Computed values

[r²SCAN+rVV10] orthorhombic La2Ni2Au (Cmmm): formation energy from the elements = -0.51 eV atom⁻¹
[HSE06] orthorhombic ZrTi2Ir2RhIn3 (Amm2): formation energy from the elements = -0.71 eV atom⁻¹
[PBEsol] Mg2Al3InTe8 (Pm): formation energy from the elements = -0.47 eV atom⁻¹
[rev-vdW-DF2] trigonal Ni6AuAg3In2 (P3m1) (remark: doubtful: it includes the strain energy of another functional's geometry): formation energy from the elements = 0.09 eV atom⁻¹
[HSE06] SnTe (Pnma) (remark: doubtful: it includes the strain energy of another functional's geometry): formation energy from the elements = -0.27 eV atom⁻¹; vs observed: SnTe (Fm-3m): formation enthalpy = -61.3 kJ/mol (298 K)
[PET-OMAD-S (machine-learned potential)] tetragonal HfTe (P4/nmm), 2D sheet, layer count 1 (remark: doubtful: it includes the strain energy of another functional's geometry): formation energy from the elements = -0.76 eV atom⁻¹
[r2SCAN] rhombohedral Fe4Se3S3 (R32) (remark: doubtful): formation energy from the elements = -0.28 eV atom⁻¹
[HSE06] TaCo2Al5 (I4/mmm) (remark: doubtful: it includes the strain energy of another functional's geometry): formation energy from the elements = -0.41 eV atom⁻¹
[rev-vdW-DF2] monoclinic MoVSeTe3 (C2/m) (remark: doubtful: it includes the strain energy of another functional's geometry): formation energy from the elements = -0.34 eV atom⁻¹
[PET-OMat-S (machine-learned potential)] tetragonal Ta3VPd4 (I4mm): formation energy from the elements = -0.32 eV atom⁻¹
[r2SCAN] triclinic K2SeSO8 (P1): formation energy from the elements = -1.33 eV atom⁻¹
[HSE06] monoclinic PtNi2Cu3 (Cm) (remark: doubtful: it includes the strain energy of another functional's geometry): formation energy from the elements = 0.03 eV atom⁻¹
[N12] Ca2AsH (P4/nmm): formation energy from the elements = -0.77 eV atom⁻¹
[rev-vdW-DF2] 2H-MoSSe (P63mc): formation energy from the elements = -0.86 eV atom⁻¹
[rVV10] monoclinic CdSn2O2Br2 (C2/m): formation energy from the elements = -1.30 eV atom⁻¹
[PET-OMat-S (machine-learned potential)] monoclinic Ca6Sc2N2Bi3Sb (C2): formation energy from the elements = -1.08 eV atom⁻¹